Calculated properties

Within DFT (PBEsol), RbNaCdSe2 in I-4m2 is found to have a directionally averaged hole effective mass (harmonic mean) of 0.398 m_e, an arithmetic mean of the Voigt and Reuss shear moduli of 9.79 GPa, a polycrystalline Young's modulus (Hill) of 25.50 GPa, an elastic stiffness constant C11 of 49.60 GPa and an elastic stiffness constant C12 of 10.93 GPa.
Within r2SCAN+D3(BJ), AgGaP2Se6 in C2 is found to have a directionally averaged hole effective mass (harmonic mean) of 0.646 m_e and a highest Γ-point phonon frequency of the simulation cell of 467.3 1/cm.
Rb2InAlS4 in P2/m, #10 was studied in r2SCAN meta-GGA (remark: doubtful), where its directionally averaged hole effective mass (harmonic mean) equals 0.776 m_e.
Within TASK, Cu2GaBTe4 in I-4, #82 is found to have a directionally averaged hole effective mass (harmonic mean) of 0.307 m_e.
KN3 in R-3m was studied in mBJ (remark: doubtful), where its directionally averaged hole effective mass (harmonic mean) equals 3.849 m_e.
Within r2SCAN+SOC, FrAu3S2 in P-3m1, #164 is found to have a directionally averaged hole effective mass (harmonic mean) of 0.614 m_e.
Within r2SCAN+D4, Na4HClBr2 in P2/m, #10 is found to have a directionally averaged hole effective mass (harmonic mean) of 2.291 m_e.
LuTaS4 in P2/c, #13 was studied in r2SCAN meta-GGA, where its directionally averaged hole effective mass (harmonic mean) equals 0.474 m_e.
Within r2SCAN meta-GGA, Li4NI in R-3m (remark: doubtful) is found to have a directionally averaged hole effective mass (harmonic mean) of 0.988 m_e.
K2PbSnCl6 in R3, #146 was studied in r2SCAN meta-GGA, where its directionally averaged hole effective mass (harmonic mean) equals 0.676 m_e.
Cs2NaSbSe4 in I-42m was studied in DFT (PBEsol) (remark: doubtful), where its directionally averaged hole effective mass (harmonic mean) equals 1.739 m_e.
CuLu3Sb2Te2 in P-4m2, #115 was studied in HISS (remark: doubtful), where its directionally averaged hole effective mass (harmonic mean) equals 0.933 m_e.
Within rMS-RPBEl, Ga4AlAs5 in R3m, #160 is found to have a directionally averaged hole effective mass (harmonic mean) of 0.125 m_e.
Within HISS, Zn2OS in Pmmn, #59 is found to have a directionally averaged hole effective mass (harmonic mean) of 0.552 m_e and a highest Γ-point phonon frequency of the simulation cell of 544.8 1/cm.
CdZn2HgSe3Te in Cm was studied in HSE06 hybrid DFT, where its directionally averaged hole effective mass (harmonic mean) equals 0.256 m_e and its ΔH_mix relative to CdZn3Se3Te (Cm) and CdHg3Se3Te (Cm) equals 0.647 meV per atom.
Within vdW-DF3-opt2, Ag3AuTe2 in R32, #155 is found to have a directionally averaged hole effective mass (harmonic mean) of 0.712 m_e.